Compound, Space group, System, Theory, Volume [Å³/atom]
Al5Ni4Ru, P4/mmm, under uniaxial strain of -0.75% in the [001] direction, DFT-r2SCAN, 12.1